Computed values

We ran r²SCAN molecular dynamics on the recoil ejection of SiCl3 from the surface of Si(111), with one H on each top Si atom, then modified (added HCl: 2.6 per nm²) (kick along the outward normal to the group SiCl3 as a whole, which has 1 Si-Si bond to the surface and whose Si lies 0.82 Å below the highest atom, 1.15 nm² cell at 0 K, one trajectory after a recoil of 4.052 eV) and found that its greatest atomic displacement in the substrate at the instant the recoiling SiCl3 escapes is 0.42 Å.